DFT results

Co5CuIn6 (Cmmm, #65) was studied in r2SCAN meta-GGA (remark: doubtful), where its ΔE_f equals 0.15 eV per atom.